First-principles data

When the (001) face of CsSbO2 in C2/c (4.7 Å thick film) is calculated with MACE-MPA-0 (machine-learned potential), the surface energy is 0.21 J/m².